Calculations on SiC3 in No. 115 with PBEsol (remark: doubtful: the cell and its end members may not have kept one structure) yield a ΔE_mix vs. Fd-3m Si and Fd-3m C of 424.0 meV/atom.